Crystal & Space group & Case & Functional & Remark & Lattice thermal conductivity within one 100 nm grain (a) [W/(m K)] & Lattice thermal conductivity within one 100 nm grain (b) [W/(m K)] & Lattice thermal conductivity within one 100 nm grain (c) [W/(m K)] \\
\hline
CaLa4Si3O13 & P63 & at 300 K & r²SCAN & - & 1.5 & 1.5 & 1.6 \\
NdSF & P4/nmm & at a temperature of 300 K & r²SCAN & - & 4.1 & 4.1 & 3.5 \\
ZnIn$_2$Te$_2$Se$_2$ & P1 & at a temperature of 600 K & r2SCAN+rVV10 & - & 1.3 & 1.4 & 1.5 \\
Gd7O12 & R-3 & at 300 K & r²SCAN & metallic, and in good metals electrons carry most of the heat; the lattice part leaves out scattering by electrons, so may be too high & 2.4 & 2.4 & 2.5 \\
gadolinium molybdenum oxide (Gd$_2$MoO$_6$) & I4$_1$/acd & at a temperature of 300 K & r²SCAN & - & 3.1 & 3.1 & 1.5 \\
BaAuSF & Cmme & at 300 K & r²SCAN & - & 2.2 & 1.9 & 0.99 \\
scandium carbide (Sc$_3$C$_4$) & P4/mnc & at a temperature of 600 K & r²SCAN & metallic, and in good metals electrons carry most of the heat; the lattice part leaves out scattering by electrons, so may be too high & 3.6 & 3.6 & 2.3 \\
Sn3(P2O7)2 & P21/c & at 600 K & r²SCAN & - & 0.86 & 0.79 & 0.88 \\
mercury zinc telluride (HgZnTe$_2$) & R3m & at a temperature of 300 K & r2SCAN+rVV10 & - & 1.3 & 1.3 & 0.66 \\
indium chromium fluoride (InCrF$_4$) & C2/c & at a temperature of 300 K & r2SCAN+U & - & 0.77 & 1.8 & 2.2 \\
ruthenium disulfide (RuS$_2$) & Pnnm & at a temperature of 300 K & r²SCAN & - & 16 & 17 & 24 \\
ZnBeS2 & R3m & at 300 K & r²SCAN & - & 14 & 14 & 7.4 \\